Simulation summary

[HSE06 on r2SCAN geometries] a-InGaO (In:Ga = 1:1), O atom (bonded to 1 In and 2 Ga; 3.22 Å from the defect) at an O vacancy holding one H (charge -1; as H on metal; the missing O was bonded to 2 In and 1 Ga; nearest metals In at 1.8 Å, In at 2.1 Å, Ga at 2.1 Å, In at 3.7 Å and Ga at 3.7 Å) (remark: such values missed their lab check; a learned potential made the glass; metals trap two of the electrons, and in HSE06 such forms are almost never as stable as charge +1): quadrupole coupling C_Q of ¹⁷O = 5.23 MHz
[scalar-relativistic r2SCAN] an isolated pair of neutral N and Au atoms, lowest electronic state found, spin-unrestricted: expectation value of S² (0.2 Å apart) = 0.00, expectation value of S² (0.25 Å apart) = 0.00, expectation value of S² (0.3 Å apart) = 0.00, expectation value of S² (0.35 Å apart) = 0.00, expectation value of S² (0.4 Å apart) = 0.00, expectation value of S² (0.45 Å apart) = 2.01
[r2SCAN+rVV10] fully strained (unrelaxed in-plane) epitaxial Zr layer on Mg(0001), 2 ML film: work function = 4.09 eV, shortest distance from the first layer to substrate Mg = 3.22 Å, magnitude of the top layer's Hirshfeld spin moment per atom = 0.98 μB, top layer's d-band centre relative to the Fermi level = 1.37 eV
[LDA on r2SCAN+rVV10 geometries] vacuum-separated ZrO2 (100) slab containing 4 cation planes and constructed from the tetragonal structure (space group P42/nmc), indices based on a 3.6 × 3.6 × 5.2 Å unit cell, bare surfaces (remark: not checked against measurements): energy of the crystal that it was cut from relative to the bulk monoclinic (P21/c) phase = 54.7 meV per cation